DFT results

Compound & Space group & System & Method & Remark & Result \\
\hline
Nb4Rh3Ir & Pmmm & - & DFT-r2SCAN & - & principal component of the electric field gradient at the iridium site -4.08 ×10²¹ V/m²; asymmetry parameter η of the Ir EFG tensor 0.35; Ir quadrupolar coupling constant C_Q (absolute value) 80.5 MHz; highest pure quadrupole resonance frequency of iridium 41.1 MHz \\
Pd12Au6Al & R-3 & - & DFT-r2SCAN & - & principal component of the electric field gradient at the gold site -1.58 ×10²¹ V/m²; asymmetry parameter η of the Au EFG tensor 0.09; Au quadrupolar coupling constant C_Q (absolute value) 20.8 MHz; highest pure quadrupole resonance frequency of gold 10.4 MHz \\
Eu2H3I & P-3m1 & - & r2SCAN with spin–orbit coupling & - & magnetocrystalline anisotropy constant -2.42 MJ/m³; magneto-crystalline anisotropy energy E_MCA -0.84 meV per magnetic atom \\
Sr5Bi2As & Pnma & - & r2SCAN+rVV10 & - & magnetization M 0.0 Bohr magnetons per atom \\
K2Cu2OsO6 & R-3m & 189Os Mössbauer spectrum & DFT-r2SCAN & - & electric quadrupole interaction parameter eQV_zz for osmium 0.37 mm/s; principal component of the electric field gradient at the osmium site 0.51 ×10²¹ V/m²; asymmetry parameter η of the Os EFG tensor 0.00 \\
orthorhombic YFeO3(110) on trigonal SiO2(10-10) & - & - & r2SCAN+rVV10 & - & work of separation per unit area 2.45 J/m²; interfacial dipole -2.08 eV \\
Ba4Bi3SbO12 & C2/m & - & HSE06 with spin–orbit coupling & - & undoped electrical conductivity over relaxation time at 600 K 2.2e-05 ×10¹⁸ per Ω m s \\
NiSi2(111)–1L Bi2Te3 interface & - & - & r2SCAN+rVV10 with HSE06 band edges & this method failed a lab check: a barrier's change between two contacts, against spectra & Schottky barrier Φ_n -0.812 eV; Schottky barrier Φ_p 1.25 eV \\